First-principles data

PtSbSe in Pmn21; DFT (LDA); density of states within about 0.2 eV of the Fermi energy: 0.496 states/eV per atom; Voigt–Reuss–Hill shear modulus: 33.48 GPa; Hill Young's modulus E_H: 92.03 GPa; structural energy difference relative to the P213 form: 49.20 meV per atom; isotropic Poisson ratio (VRH): 0.375; longitudinal wave speed c_L in a polycrystal: 4.093 km/s